When Cu2 O5 Sr2 (Pbam, #55) is calculated with r2SCAN meta-GGA, the rms group velocity of electrons at the Fermi energy is 2.18 10⁵ m/s.
We ran r2SCAN meta-GGA on Na3Mg3HgPb2 (P-62m) and found that its theoretical band gap is 0.00 eV.
When Au1 In1 Pd2 (I4/mmm, #139) is calculated with r2SCAN meta-GGA, the magnetic moment per atom is 0.00 μB per atom.
When Cu2 Ge1 Te2 (P-3m1, #164) is calculated with r2SCAN meta-GGA, the magnetic moment per atom is 0.00 μB per atom.
When Ga1 Hg1 In2 (R-3m, #166) is calculated with r2SCAN meta-GGA, the theoretical band gap is 0.00 eV.
When Li2IrTl (F-43m) is calculated with r2SCAN meta-GGA, the magnetic moment per atom is 0.00 μB per atom.
When rubidium hydrogen sulfide (P21/m, #11) is calculated with r²SCAN+rVV10, the crystallographic density D_x is 2.56 g/cc, the E_compound − E_competing phases is 13 meV per atom and the cohesive energy is 3.00 eV/atom.
When Ga3 Re2 Sc3 (P63/mcm, #193) is calculated with DFT (PBE), the heat of formation is -0.41 eV/atom.
When Br4 Nb1 O1 Tl1 (C2, #5) is calculated with r²SCAN+rVV10, the magnetic moment per atom is 0.00 μB per atom.
When Cl2 Li1 S1 Sb1 (Cmcm, #63) is calculated with r²SCAN+rVV10, the crystallographic density D_x is 3.54 g/cc and the cohesive energy is 3.23 eV/atom.
When Al2 Pt2 Sr1 (P4/nmm, #129) is calculated with r²SCAN+rVV10, the magnetic moment per atom is 0.00 μB per atom.
We ran r2SCAN meta-GGA on BaBr2Cl4 (I4/mmm) (remark: without LO-TO splitting) and found that its highest optical phonon frequency at Γ is 284 cm^-1.
When As2 Cs1 Pd2 (C2/m, #12) is calculated with phonons alone in r²SCAN, at 300 K, the electron mean free path λ at 300 K (r2SCAN) is 5.8 nm.
We ran r2SCAN meta-GGA on Cd1 La1 Pd1 (P-62m, #189) and found that its room-temperature resistivity is 52.2 micro-ohm cm.
We ran HSE06 hybrid DFT on RbNbO3 (P4mm) and found that its theoretical E_g (direct) is 3.74 eV.
When Ba2 Pd1 (R-3m, #166) is calculated with r2SCAN meta-GGA, the ρ(300 K) for 8 nm × 8 nm wire from r2SCAN is 73.7 micro-ohm cm.